Computed values

We ran DFT-PBEsol on Al₂O₆SiSn (R3) and found that its harmonic average of the effective mass of holes over crystal directions is 1.723 m_0.
We ran DFT-r2SCAN on Ge₃Hf₃Si₅W (P2) (using the Ti₃WGe₃Si₅ cell parameters) and found that its avg. NN distance rNN is 2.542 Å and its Hf-site bond distance averaged over the first neighbor shell is 2.818 Å.
When BaSrZr₂O₆ (barium strontium zirconium oxide) (Imm2) (under uniaxial strain of +1.2% in the [001] direction) is calculated with rigid-ion Morse (force field), the average volume per atom is 15 A^3/atom.
We ran DFT-PBEsol on Pd5PbGe (R3m) (remark: doubtful: it includes the strain energy of another functional's geometry) and found that its formation energy from the elements is -0.2 eV per atom.